{"formula": "rhombohedral BaBiO₃", "case": "rhenium-on-bismuth substitution (site 1 of 2), 1 in 6", "xc": "optB88-vdW", "computed widest gap near the Fermi level [eV]": 1.241, "computed gap between filled and empty levels [eV]": 1.241}